Formula	Symmetry	System	Theory	Remark	Result
thallium pentasulfide (Tl2S5)	P212121	-	r2SCAN+rVV10	-	single-crystal elastic constant C44 6.2 GPa; single-crystal elastic constant C55 7.3 GPa; single-crystal elastic constant C66 6.3 GPa
KLaCdCl6	P-31c	-	r2SCAN+rVV10	-	minimum cadmium–chlorine bond distance d_min 2.64 Å; minimum lanthanum–chlorine bond distance d_min 2.80 Å; minimum potassium–chlorine bond distance d_min 3.09 Å
RbTlTeSe4	Cm	-	r2SCAN+rVV10	-	average partial charge on rubidium by Bader partitioning 0.80 e; average partial charge on thallium by Bader partitioning 0.56 e; average partial charge on tellurium by Bader partitioning 0.36 e; average partial charge on selenium by Bader partitioning -0.43 e
LaMg3Ir2	C2/m	193Ir Mössbauer spectrum	r2SCAN meta-GGA	-	mean isomer shift δ with respect to metallic iridium 1.84 mm/s
Hf3CoSi3	C2/m	-	r2SCAN meta-GGA	-	cell volume per atom 15.9 Å^3/atom
Al2TeSeCl2	Cm	-	r2SCAN+rVV10	-	b-axis hole mass mh,b 0.21 mₑ; hole effective mass along the c axis 4.8 mₑ
AgAu3Sn3	R-3	-	r2SCAN meta-GGA	metallic, and in good metals electrons carry most of the heat	K/μ 5.17; speed of sound (longitudinal) 2.79 km s⁻¹; transverse sound velocity 1.09 km s⁻¹; average sound velocity 1.24 km s⁻¹; TD 129 K; minimum lattice thermal conductivity 0.34 W/mK
Cr2Pd9In	P4/mmm	-	r2SCAN meta-GGA	-	nearest-neighbour spacing d(Pd–Pd) 2.74 Å; minimum chromium–palladium bond distance d_min 2.75 Å; minimum palladium–indium bond distance d_min 2.78 Å
Y7SiSe5	Cmcm	-	r2SCAN meta-GGA	-	product of resistivity and electron mean free path along the least favourable axis 44.5 ×10⁻¹⁶ Ω m²
Pd4AuTe8	R-3m	-	r2SCAN+rVV10	-	average interband ε₂ between 800 and 2500 nm 39
BaIr3Ga2	P6/mmm	-	r2SCAN meta-GGA	-	DOS at EF 0.50 per eV per atom
Li2EuGeO2S2	C2	151Eu Mössbauer effect	r2SCAN meta-GGA	-	isomeric shift of Eu referred to EuF3 -12.5 mm/s; quadrupole coupling eQV_zz at the Eu site -14.79 mm/s; Vzz at the Eu nucleus -11.8 ×10²¹ V/m²; quadrupole asymmetry parameter for europium 0.12
Cs2NiU3O12	R-3m	-	r2SCAN+U shifted to the HSE06 gap	-	theoretical absorption onset relative to the band gap 0.10 eV; direct optical absorption onset E_onset at 10 μm⁻¹ 2.64 eV; direct contribution to the absorption coefficient at 589 nm 0.00 per μm; η_max of an ideal 0.5 μm thick solar cell (direct transitions only) 13.8 %
Ca2MnPaO6	P21/c	-	r2SCAN+U	-	energy separation to the next valence band of the same spin 0.02 eV
VCuSb	P4/nmm	-	r2SCAN meta-GGA	-	number of electrons in occupied 5p states per Sb atom 3.8; EF-referenced center of mass of the occupied Sb 5p partial DOS -3.59 eV
Na4CdH6	Cc	-	r2SCAN shifted to the HSE06 gap	-	refractive index n (λ → ∞) 1.66; electronic contribution to the dielectric constant 2.75; refractive index at 589 nm 1.71; Δn(λ → ∞) 0.018; birefringence (λ = 589 nm) 0.020; V-number 20